DFT results

perovskite SrZrO3 with 6 Ca for Sr in 8 formula units, one quasi-random cell, stress-free, space group P21/m / r²SCAN+rVV10 (remark: not checked against measurements) / largest displacement of O from its ideal site: 0.65 Å
Ruddlesden-Popper Sr2TiO4 with 2 Al for Ti and 1 O vacancy in 4 formula units, lowest arrangement found, stress-free, space group Cmmm / r²SCAN+rVV10 (remark: not checked against measurements) / largest displacement of O from its ideal site: 0.26 Å
8-formula-unit perovskite CaTiO3 cell containing 1 Al in place of Ti and 1 H on interstitial sites, most stable configuration found, fully relaxed cell, P1 symmetry / r²SCAN+rVV10 (remark: not checked against measurements) / largest displacement of O from its ideal site: 0.51 Å / mean bond length of H: 0.974 Å / shortest bond of H: 0.974 Å / effective coordination number of H: 1
(La, W) co-doped rutile TiO2 with 2 La and 1 W on Ti sites in 8 formula units, most stable configuration found, fully relaxed cell, P1 symmetry / r²SCAN+rVV10 (remark: not checked against measurements; the rutile cell is partly reconstructed) / largest displacement of O from its ideal site: 1.10 Å
perovskite SrTiO3 with 1 Ti replaced by Zr in a supercell of 4 formula units, (110) epitaxial film at a biaxial misfit strain of -2%, P1 phase / r²SCAN+rVV10 (remark: not checked against measurements; for one orientation of the dopants) / largest displacement of O from its ideal site: 0.35 Å
perovskite-type SrTiO3 in which scandium replaces 1 of the titanium atoms and fluorine replaces 1 of the oxygen atoms in 4 formula units, most stable configuration found, fully relaxed cell, P1 symmetry / r²SCAN+rVV10 (remark: not checked against measurements) / largest displacement of O from its ideal site: 0.47 Å / largest displacement of F from its ideal site: 0.43 Å
perovskite-type SrTiO3/BaTiO3 superlattice with (110) interfaces, monoclinic Pc, 2:2 cation planes per period, zero-stress geometry / r²SCAN+rVV10 (remark: not checked against measurements) / largest displacement of O from its ideal site: 0.07 Å
Pb-doped Sr3Ti2O7 (Ruddlesden-Popper phase, 4 Sr replaced per 2 formula units), lowest-energy configuration found, relaxed to zero stress, space group C2/m / r²SCAN+rVV10 (remark: not checked against measurements; functionals give different space groups) / largest displacement of O from its ideal site: 0.63 Å
perovskite SrTiO3 with 4 Sr replaced by Ba in a supercell of 8 formula units, one quasi-random cell, (111) film at +2% biaxial strain, space group Cc / r²SCAN+rVV10 (remark: not checked against measurements; for one orientation of the dopants) / largest displacement of O from its ideal site: 0.06 Å
rutile TiO2 with 1 Er for Ti and 1 Ta for Ti in 8 formula units, lowest arrangement found, stress-free, space group Cm / r²SCAN+rVV10 (remark: not checked against measurements) / largest displacement of O from its ideal site: 0.23 Å
perovskite SrTiO3 with 3 Ba for Sr in 4 formula units, lowest arrangement found, (111) film at 0% biaxial strain, space group Pm / r²SCAN+rVV10 (remark: not checked against measurements; for one orientation of the dopants) / largest displacement of O from its ideal site: 0.05 Å
perovskite BaTiO3 with 4 Zr for Ti in 8 formula units, one quasi-random cell, stress-free, space group Cc / r²SCAN+rVV10 (remark: not checked against measurements) / largest displacement of O from its ideal site: 0.10 Å
anatase-phase TiO2 in which 1 La and 1 V replace Ti atoms in a cell of 8 formula units, most stable configuration found, cell and ions fully relaxed, Cm symmetry / r²SCAN+rVV10 (remark: not checked against measurements; functionals give different space groups) / largest displacement of O from its ideal site: 0.67 Å
Nb-substituted CaTiO3 perovskite (2 Nb replacing Ti, 1 Ca vacancy, 8-f.u. cell), most stable configuration found, fully relaxed cell, P1 symmetry / r²SCAN+rVV10 (remark: not checked against measurements) / largest displacement of O from its ideal site: 0.53 Å
perovskite SrTiO3 with 1 Sr replaced by Ba in a supercell of 8 formula units, SG R3m, σ_ij = 0 / r²SCAN+rVV10 (remark: not checked against measurements) / largest displacement of O from its ideal site: 0.04 Å
perovskite SrTiO3 with 1 Ba for Sr in 4 formula units, (001) film clamped to the lattice of LaNiO3, space group Cmm2 / r²SCAN+rVV10 (remark: not checked against measurements; for one orientation of the dopants) / largest displacement of O from its ideal site: 0.17 Å
perovskite CaTiO3 with 4 Ti replaced by Hf in a supercell of 8 formula units, SG P1, 1 SQS cell, unstressed / r²SCAN+rVV10 (remark: not checked against measurements) / largest displacement of O from its ideal site: 0.66 Å
perovskite SrZrO3 with 4 Sr replaced by Ba in a supercell of 8 formula units, one quasi-random cell, stress-free, space group Pmm2 / r²SCAN+rVV10 (remark: not checked against measurements) / largest displacement of O from its ideal site: 0.39 Å
perovskite SrTiO3 with 3 Sr replaced by Ba in a supercell of 4 formula units, lowest arrangement found, (001) film clamped to the lattice of LaNiO3, space group P4mm / r²SCAN+rVV10 (remark: not checked against measurements; for one orientation of the dopants) / largest displacement of O from its ideal site: 0.09 Å
(Al, Ta) co-doped rutile TiO2 with 1 Al and 1 Ta on Ti sites in 8 formula units, most stable configuration found, (110)-oriented film coherently strained on IrO2, Cm symmetry / r²SCAN+rVV10 (remark: not checked against measurements; for one orientation of the dopants) / largest displacement of O from its ideal site: 0.08 Å
anatase TiO2 supercell of 16 formula units with 1 Al and 1 Ta substituting for Ti, lowest-energy configuration found, zero stress, space group Pmm2 / r²SCAN+rVV10 (remark: not checked against measurements) / largest displacement of O from its ideal site: 0.07 Å
(Sc, Ta) co-doped rutile TiO2 with 1 Sc and 1 Ta on Ti sites in 8 formula units, most stable configuration found, cell and ions fully relaxed, Cm symmetry / r²SCAN+rVV10 (remark: not checked against measurements; functionals give different space groups) / largest displacement of O from its ideal site: 0.12 Å
Ba-doped Sr2TiO4 (Ruddlesden-Popper phase, 1 Sr replaced per 4 formula units), SG P4mm, σ_ij = 0 / r²SCAN+rVV10 (remark: not checked against measurements) / largest displacement of O from its ideal site: 0.07 Å
perovskite BaTiO3 with 1 Hf for Ti in 8 formula units, stress-free, space group R3m / r²SCAN+rVV10 (remark: not checked against measurements) / largest displacement of O from its ideal site: 0.08 Å
perovskite SrTiO3 with 3 Ba for Sr in 4 formula units, lowest arrangement found, (001) film clamped to the lattice of SrRuO3, space group P4mm / r²SCAN+rVV10 (remark: not checked against measurements; for one orientation of the dopants) / largest displacement of O from its ideal site: 0.05 Å
anatase TiO2 supercell of 16 formula units with 1 Be and 2 Ta substituting for Ti, most stable configuration found, fully relaxed cell, P1 symmetry / r²SCAN+rVV10 (remark: not checked against measurements) / largest displacement of O from its ideal site: 0.25 Å